First-principles data

According to GGA-PBEsol, a (010)-oriented Ag2Sr2Ge surface (C2/c) (slab thickness = 8.9 Å) has a calculated band gap of 0.00 eV. At the r2SCAN+D3(BJ)-ATM level, a nitrogen atom occupying an oxygen lattice site (N_O) (3-fold site) in antarcticite (CaH12O6Cl2) (1 in every 12 substituted) (remark: doubtful: the result may have an error that comes from the set-up or the analysis) shows a maximum spin magnetic moment on a single atom of 0.317 μ_B. At the HSE level, the (110) surface of Ti2Al3 (P4/m) (8.9 Å film) (remark: doubtful: it includes the strain energy of another functional's geometry) shows a surface energy γ of 2.43 J/m^2. At the GGA-PBEsol level, a (110)-oriented GaAu2Sb surface (I-42d) (slab thickness = 8.0 Å) shows a mean nearest-neighbour distance of 2.591 Å, a z_max − z_min of the slab's atomic positions of 7.145 Å and a smallest interatomic separation of 2.477 Å. According to SCAN+rVV10, a barium atom occupying a strontium lattice site (Ba_Sr) in CoRuSrAs2 (I-4m2) (1 in every 5 substituted) has a density of states within about 0.4 eV of the Fermi energy of 0.405 states/eV per atom. At the HSE level, a (110)-oriented FeRbCs2F6 surface (Fm-3m) (slab thickness = 6.5 Å) shows a mean nearest-neighbour distance of 2.215 Å, a z_max − z_min of the slab's atomic positions of 5.155 Å and a smallest interatomic separation of 1.894 Å. According to SevenNet-l3i5 (machine-learned potential), RbBrF6 (rubidium hexafluorobromate) (R-3m) has an atomic volume of 16.8 Å^3/atom. According to HSEsol, a (100) slab of HgS (mercury sulfide) (Pmn21) (slab thickness = 9.6 Å) has a calculated E_g^dir of 1.056 eV. Measurements on bulk HgS (cinnabar (alpha), P3121) find a band gap of 2.1 eV (direct). At the r²SCAN level, the (100) surface of Ni4Au3 (I4/mmm) (6.9 Å film) (remark: doubtful) shows an E_vac − E_F of 4.74 eV. At the r2SCAN+rVV10 level, a (001)-oriented CoV10 surface (C2/m) (slab thickness = 11.1 Å) shows a surface energy γ of 3.52 J/m^2. According to r²SCAN, ordered CoGa0.2Al0.8 (P4/mmm) has a K_0 of 200 GPa. At the SevenNet-0 (machine-learned potential) level, neutral antisite niobium on the tantalum sublattice (Nb_Ta) in ordered Ta0.25Nb1.75N (P3m1) (vs. pure elements, 48 atoms/cell) shows an E_f of 0.07 eV. At the HSE level, a slab cut parallel to the (11-20) plane of NiCo2Ir (around 8 Å in thickness) shows a calculated band gap of 0.00 eV. According to HSEsol, a (001)-oriented Ni2PtCo2 surface (C2/m) (slab thickness = 8.1 Å) (remark: doubtful: the run may have ended in a false, metastable or unconverged electronic or spin state) has a net magnetization of 1.38 μ_B/atom. At the HSE level, a (10-11)-oriented Ag2Pt3 surface (R-3m) (slab thickness = 9.6 Å) (remark: doubtful: it includes the strain energy of another functional's geometry) shows a surface energy γ of 1.54 J/m^2. According to HSE, a gallium atom occupying a boron lattice site (Ga_B) (4-fold site) in KB3H8 (potassium octahydrotriborate) (P21/m) (1 in every 12 substituted) has a calculated largest E_g near the Fermi energy of 7.099 eV and a calculated energy of the lowest unoccupied state relative to the highest occupied state of 7.099 eV. At the AM05 level, a neutral P vacancy in CdSiAsP (I212121) (32-atom cell, from the pure elements) (remark: doubtful: it includes the strain energy of another functional's geometry) shows an E_f of 2.65 eV. According to HISS, a (100)-oriented ZnNa2SiSe4 surface (I-4) (slab thickness = 16.6 Å) has a calculated E_g^dir of 3.682 eV. According to PBEsol+DMFT, a (11-20)-oriented CuPt2Co surface (R3m) (slab thickness = 4.0 Å) has a maximum long-time d-shell magnetic moment in the paramagnetic phase of 1.772 μ_B, a maximum instantaneous local moment of a d shell of 1.954 μ_B and an effective mass enhancement of 2.406. At the r²SCAN level, LaPt4CuGa2 (R-3m) shows an enthalpy of formation of -0.78 eV per atom. According to BLYP, a (010)-oriented ScYGe2 surface (Pmc21) (slab thickness = 5.6 Å) has a calculated band gap of 0.00 eV. At the HSE level, a sodium atom occupying a gallium lattice site (Na_Ga) in Ga2Se2Te (I41md) (1 in every 12 substituted) shows a calculated largest E_g near the Fermi energy of 1.501 eV and a calculated energy of the lowest unoccupied state relative to the highest occupied state of 1.501 eV. At the PET-OMAD-S (machine-learned potential) level, a neutral vacancy on the zirconium sublattice (V_Zr) in Ti4ZrHfN6 (P3m1) (vs. pure elements, 48 atoms/cell) shows an E_f of 3.17 eV. According to r²SCAN, Ag5Ni3 (Cmmm) has a mass density of 10.10 g/cc, a mean nearest-neighbour distance of 2.680 Å, an a-axis length of 7.850 Å, a lattice constant b of 7.864 Å, a c-axis lattice parameter of 3.810 Å and a mean Ni–neighbor distance (12 nearest neighbors) of 2.736 Å. At the GGA-PBEsol level, WS2O (P6/mmm) shows a density of states within about 0.4 eV of the Fermi energy of 0.370 states/eV per atom. At the r²SCAN level, a (100) film of LuZnSn2 (about 8 Å thick) (remark: doubtful) shows a density of states within about 0.2 eV of the Fermi energy of 0.552 states/eV per atom. According to GGA-PBEsol, Au3Rb2CsSb2 (R-3m) has an enthalpy of formation of -0.44 eV per atom. According to GGA-PBEsol, a (010)-oriented MnP-type vanadium monosulfide surface (slab thickness = 6.3 Å) has a calculated band gap of 0.00 eV. At the HSE level, a (010)-oriented Ag2H2F5 surface (Immm) (slab thickness = 9.6 Å) shows a density of states within about 0.2 eV of the Fermi energy of 0.277 states/eV per atom. According to HSE, CoCuS2 (P21/m) has a calculated band gap of 1.10 eV. According to HSE, Ag2BaGe2 (I4/mmm) has a density of states within about 0.2 eV of the Fermi energy of 0.317 states/eV per atom. At the HSE level, a (10-10)-oriented Sc2YS3 surface (P-3m1) (slab thickness = 12.9 Å) shows a density of states within about 0.2 eV of the Fermi energy of 0.403 states/eV per atom.